Computed values

PET-MAD-S 1.6 (machine-learned potential) gives t-hafnium dioxide an energy difference ΔE with respect to the P21/c phase of 46.02 meV/atom.